Simulation summary

Within HSE06, Li substituting for Cu (4-fold site) in Sr2AgCu3As4 (C222) (1 in 9) is found to have a substitution energy of -1.03 eV.
Substitutional S on the O site (site 1 of 3) in tungsten trioxide (WO₃) (Pbcm) (on 1 of 24 sublattice sites) was studied in LDA (remark: doubtful: it includes the strain energy of another functional's geometry), where its substitution energy equals 3.87 eV.